## C14H26Cu2N4O10 (P-1), (11-1) surface, ending in H (out of HO) over O (out of HO) and H2O, from the bulk band edges
r²SCAN+rVV10 results
conduction band minimum below the vacuum level: 3.8 eV